First-principles data

## Zn5S2Se2Te [I-4m2, no. 119]
PET-OMat-S (machine-learned potential) results
shear modulus (Hill average): 27.71 GPa
Young's modulus (Hill average): 71.53 GPa
elastic constant C11: 102.4 GPa
elastic constant C12: 24.63 GPa
elastic constant C13: 45.03 GPa
elastic constant C33: 78.42 GPa

## Y2ScGaN4 [R-3m, no. 166]
PET-OMAD-S (machine-learned potential) results
shear modulus (Hill average): 71.71 GPa
Young's modulus (Hill average): 189.9 GPa
elastic constant C11: 312.3 GPa
elastic constant C12: 136.5 GPa
elastic constant C13: 94.75 GPa
elastic constant C33: 345.2 GPa

## HfB2 [P6/mmm, no. 191], cell parameters taken from TiB2
SevenNet-l3i5 (machine-learned potential) results
shear modulus (Hill average): 247.4 GPa
Young's modulus (Hill average): 621.0 GPa
elastic constant C11: 776.4 GPa
elastic constant C12: 283.8 GPa
elastic constant C13: 248.1 GPa
elastic constant C33: 695.3 GPa
expt.: unstrained HfB2 (P6/mmm): shear modulus = 223 GPa (ceramic), Young's modulus = 500 GPa (298 K)

## KNaCo4Se4 [C2/m, no. 12]
SevenNet-l3i5 (machine-learned potential) results
shear modulus (Hill average): 13.53 GPa
Young's modulus (Hill average): 36.41 GPa

## ScGaMgO4 [R3m, no. 160]
MACE-MPA-0 (machine-learned potential) results
shear modulus (Hill average): 63.46 GPa
Young's modulus (Hill average): 167.3 GPa
elastic constant C11: 241.7 GPa
elastic constant C12: 124.1 GPa
elastic constant C13: 104.9 GPa
elastic constant C33: 229.8 GPa

## ordered GaP0.75Sb0.25 [Amm2, no. 38], cell parameters taken from In4P3Sb
PBE results
shear modulus (Hill average): 26.96 GPa
Young's modulus (Hill average): 52.76 GPa
Poisson's ratio (Hill average): -0.022
longitudinal speed of sound in a polycrystal: 3.855 km/s
transverse speed of sound in a polycrystal: 2.754 km/s
elastic Debye temperature: 289.5 K

## SrPbZr2O6 [Pmm2, no. 25]
MACE-MPA-0 (machine-learned potential) results
shear modulus (Hill average): 50.76 GPa
Young's modulus (Hill average): 134.4 GPa
Poisson's ratio (Hill average): 0.324
longitudinal speed of sound in a polycrystal: 5.551 km/s
transverse speed of sound in a polycrystal: 2.834 km/s
elastic Debye temperature: 382.8 K

## NbSiC2 [P3m1, no. 156]
MACE-MPA-0 (machine-learned potential) results
shear modulus (Hill average): 46.45 GPa
Young's modulus (Hill average): 125.1 GPa
elastic constant C11: 237.6 GPa
elastic constant C12: 103.3 GPa
elastic constant C13: 112.0 GPa
elastic constant C33: 141.5 GPa

## Sn3CO8 [C2, no. 5]
PBEsol results
shear modulus (Hill average): 43.49 GPa
Young's modulus (Hill average): 115.8 GPa

## Al2PAs [P-4m2]
SevenNet-0 (machine-learned potential) results
shear modulus (Hill average): 35.94 GPa
Young's modulus (Hill average): 94.19 GPa
elastic constant C11: 134.4 GPa
elastic constant C12: 43.34 GPa
elastic constant C13: 66.41 GPa
elastic constant C33: 124.1 GPa

## Ga4Al2N5P [P3m1, no. 156]
PET-OMAD-S (machine-learned potential) results
shear modulus (Hill average): 80.65 GPa
Young's modulus (Hill average): 206.6 GPa
elastic constant C11: 261.4 GPa
elastic constant C12: 111.4 GPa
elastic constant C13: 90.36 GPa
elastic constant C33: 308.6 GPa

## SiC [P-6m2, no. 187]
LDA results
shear modulus (Hill average): 170.0 GPa
Young's modulus (Hill average): 400.4 GPa
elastic constant C11: 499.7 GPa
elastic constant C12: 89.02 GPa
elastic constant C13: 31.67 GPa
expt.: SiC (α, P63mc): shear modulus = 177 GPa (ceramic, sintered), Young's modulus = 450 GPa (pressureless-sintered dense commercial ceramic)

## EuCaBi [I4/mmm]
SevenNet-0 (machine-learned potential) results
shear modulus (Hill average): 9.09 GPa
Young's modulus (Hill average): 24.27 GPa
elastic constant C11: 28.92 GPa
elastic constant C12: 18.75 GPa
elastic constant C13: 20.39 GPa
elastic constant C33: 54.78 GPa

## MgCo4O5 [I-4m2, no. 119]
rigid-ion Morse (force field) results
shear modulus (Hill average): 32.29 GPa
Young's modulus (Hill average): 88.84 GPa
elastic constant C11: 183.7 GPa
elastic constant C12: 62.45 GPa
elastic constant C13: 110.9 GPa
elastic constant C33: 134.9 GPa

## Sn2PbSeTe2 [P3m1, no. 156]
LDA results
shear modulus (Hill average): 27.86 GPa
Young's modulus (Hill average): 70.04 GPa
elastic constant C11: 93.99 GPa
elastic constant C12: 22.14 GPa
elastic constant C13: 34.75 GPa
elastic constant C33: 64.34 GPa

## ordered Ta0.5Nb0.5N [P-6, no. 174]
MACE-MPA-0 (machine-learned potential) results
shear modulus (Hill average): 101.9 GPa
Young's modulus (Hill average): 278.6 GPa
elastic constant C11: 475.2 GPa
elastic constant C12: 301.2 GPa
elastic constant C13: 255.6 GPa
elastic constant C33: 578.9 GPa

## GaY2BP4 [Pm, no. 6]
PET-MAD-S 1.6 (machine-learned potential) results
shear modulus (Hill average): 51.69 GPa
Young's modulus (Hill average): 128.9 GPa
Poisson's ratio (Hill average): 0.247
longitudinal speed of sound in a polycrystal: 6.257 km/s
transverse speed of sound in a polycrystal: 3.628 km/s
elastic Debye temperature: 440.1 K

## HfTi2V3N6 [C2/m, no. 12]
PET-OMAD-S (machine-learned potential) results
shear modulus (Hill average): 145.8 GPa
Young's modulus (Hill average): 371.9 GPa
Poisson's ratio (Hill average): 0.275
longitudinal speed of sound in a polycrystal: 7.837 km/s
transverse speed of sound in a polycrystal: 4.363 km/s
elastic Debye temperature: 689.4 K

## ordered In0.5Ga0.5S [P-6m2, no. 187]
MACE-MPA-0+D3(BJ) (machine-learned potential) results
shear modulus (Hill average): 15.99 GPa
Young's modulus (Hill average): 39.35 GPa
elastic constant C11: 83.53 GPa
elastic constant C12: 29.10 GPa
elastic constant C13: -3.04 GPa
elastic constant C33: 37.00 GPa

## AlN [Fm-3m]
r2SCAN results
shear modulus (Hill average): 243.5 GPa
Young's modulus (Hill average): 565.6 GPa
energy relative to the wurtzite structure: 165.6 meV/atom
Poisson's ratio (Hill average): 0.162
longitudinal speed of sound in a polycrystal: 12.06 km/s
expt.: AlN (P63mc): shear modulus = 126 GPa (ceramic, hot-pressed), Poisson's ratio = 0.25 (ceramic, hot-pressed), longitudinal speed of sound = 10.45 km/s (ceramic, sintered, 4-6 um grains, 1-2% voids); AlN (hexagonal, P63mc): Young's modulus = 308 GPa (ceramic)

## Co7Cu3 [Amm2, no. 38]
PET-OMat-S (machine-learned potential) results
shear modulus (Hill average): 72.84 GPa
Young's modulus (Hill average): 191.9 GPa

## TaZrN2 [P-6m2, no. 187]
PET-MAD-S 1.6 (machine-learned potential) results
shear modulus (Hill average): 183.9 GPa
Young's modulus (Hill average): 437.5 GPa
elastic constant C11: 484.3 GPa
elastic constant C12: 126.1 GPa
elastic constant C13: 93.44 GPa
elastic constant C33: 517.6 GPa

## HfWN2 [P3m1]
PET-OMat-S (machine-learned potential) results
shear modulus (Hill average): 35.09 GPa
Young's modulus (Hill average): 99.64 GPa
elastic constant C11: 228.6 GPa
elastic constant C12: 159.1 GPa
elastic constant C13: 199.8 GPa
elastic constant C33: 416.3 GPa

## ordered NaCl0.75Br0.25 [I4/mmm, no. 139]
MACE-MPA-0+D3(BJ) (machine-learned potential) results
shear modulus (Hill average): 15.46 GPa
Young's modulus (Hill average): 38.05 GPa
elastic constant C11: 52.76 GPa
elastic constant C12: 8.46 GPa
elastic constant C13: 8.72 GPa
elastic constant C33: 54.43 GPa

## Ru3Sb [Pm-3m, no. 221]
SevenNet-l3i5 (machine-learned potential) results
shear modulus (Hill average): 44.18 GPa
Young's modulus (Hill average): 125.3 GPa
elastic constant C11: 300.8 GPa
elastic constant C12: 230.3 GPa
elastic constant C44: 51.38 GPa
Poisson's ratio (Hill average): 0.418

## RhCu [Cm]
PET-OMat-S (machine-learned potential) results
shear modulus (Hill average): 64.18 GPa
Young's modulus (Hill average): 172.5 GPa
highest zone-centre vibration of the computed cell: 260.9 cm⁻¹
energy relative to the P-6m2 order: -15.61 meV/atom
Poisson's ratio (Hill average): 0.344
longitudinal speed of sound in a polycrystal: 5.067 km/s

## IrCu4Al7 [Pmmm, no. 47]
MACE-MPA-0 (machine-learned potential) results
shear modulus (Hill average): 51.75 GPa
Young's modulus (Hill average): 134.3 GPa

## Ba2HfPbO6 [P4/mmm]
PBEsol results
shear modulus (Hill average): 86.92 GPa
Young's modulus (Hill average): 217.3 GPa
elastic constant C11: 285.7 GPa
elastic constant C12: 76.09 GPa
elastic constant C13: 76.35 GPa
elastic constant C33: 275.5 GPa

## SbTe [P-3m1, no. 164]
PBE+D3(BJ) results
shear modulus (Hill average): 28.86 GPa
Young's modulus (Hill average): 71.12 GPa
elastic constant C11: 86.74 GPa
elastic constant C12: 21.05 GPa
elastic constant C13: 31.40 GPa
elastic constant C33: 59.74 GPa

## CdZn5SeTe5 [P3m1, no. 156]
PBEsol results
shear modulus (Hill average): 21.39 GPa
Young's modulus (Hill average): 56.08 GPa
elastic constant C11: 78.30 GPa
elastic constant C12: 36.56 GPa
elastic constant C13: 29.16 GPa

## HfTa2W4N7 [C2/m, no. 12]
SevenNet-0 (machine-learned potential) results
shear modulus (Hill average): 80.20 GPa
Young's modulus (Hill average): 220.6 GPa
Poisson's ratio (Hill average): 0.376
longitudinal speed of sound in a polycrystal: 5.130 km/s
transverse speed of sound in a polycrystal: 2.290 km/s
elastic Debye temperature: 349.6 K

## ordered Ta0.8Nb0.2P [P-6m2, no. 187]
PBEsol results
shear modulus (Hill average): 129.7 GPa
Young's modulus (Hill average): 323.2 GPa
elastic constant C11: 301.3 GPa
elastic constant C12: 124.3 GPa
elastic constant C13: 168.2 GPa
elastic constant C33: 436.0 GPa